With RPBE, we obtain for a (001) slab of SmCo2B2 (space group I4/mmm) a N adsorption energy (RPBE) of -1.20 eV. Calculations on a (010) slab of YRhAl2 (space group Cmcm) with RPBE yield a N adsorption energy (RPBE) of -1.39 eV. Calculations on a (001) slab of La2PdAu (space group Amm2) with RPBE yield a N adsorption energy (RPBE) of -0.91 eV. Calculations on the (100) surface of Ru3Ir5P4 (space group P-43m) with RPBE yield a N adsorption energy (RPBE) of -0.78 eV, an O adsorption energy (RPBE) of 0.22 eV and a RPBE adsorption energy difference E_ads(N) − E_ads(O) of -1.01 eV. With RPBE, we obtain for the (001) surface of CoRh3Ir2P3 (space group P4/nmm) a N adsorption energy (RPBE) of 0.15 eV. With RPBE, we obtain for a (11-21) slab of HoPdIn (space group P-62m) a N adsorption energy (RPBE) of -0.74 eV. Calculations on a (0001) slab of Rh6SiAsP (space group P3m1) with RPBE yield a N adsorption energy (RPBE) of 1.58 eV, an O adsorption energy (RPBE) of 1.46 eV and a RPBE adsorption energy difference E_ads(N) − E_ads(O) of 0.12 eV. Calculations on a (210) slab of MoTcP (space group Pnma) with RPBE yield a N adsorption energy (RPBE) of -1.19 eV. With RPBE, we obtain for a (20-1) slab of WAs2 (space group C2/m) a N adsorption energy (RPBE) of 0.55 eV, an O adsorption energy (RPBE) of 0.60 eV and a RPBE adsorption energy difference E_ads(N) − E_ads(O) of -0.05 eV. With RPBE, we obtain for a (001) slab of LaNiBC (space group P4/nmm) a N adsorption energy (RPBE) of -0.94 eV, an O adsorption energy (RPBE) of -0.69 eV and a RPBE adsorption energy difference E_ads(N) − E_ads(O) of -0.25 eV. With RPBE, we obtain for a (001) slab of CaY2SnC (space group P4/mmm) a N adsorption energy (RPBE) of -1.33 eV. Calculations on the (130) surface of V3SiN (space group Cmcm) with RPBE yield a N adsorption energy (RPBE) of -0.86 eV. Calculations on a (11-21) slab of DyRh3B2 (space group P6/mmm) with RPBE yield a N adsorption energy (RPBE) of -0.90 eV. With RPBE, we obtain for a (11-1) slab of SmNi2B2 (space group C2/c) a N adsorption energy (RPBE) of -1.25 eV. With RPBE, we obtain for the (010) surface of Y2Os5B4 (space group Fmmm) a N adsorption energy (RPBE) of -2.10 eV. Calculations on a (001) slab of La2NiPd (space group Amm2) with RPBE yield a N adsorption energy (RPBE) of -1.17 eV.